Simulation summary

Q: What does r²SCAN give for RuLa3SbSiO2Br (P4/nmm, no. 129)?
A: The B0 is 67 GPa.

Task: estimate the r²SCAN result for Ba3AgCdS3F3 (P-4m2).
Answer: B0 55 GPa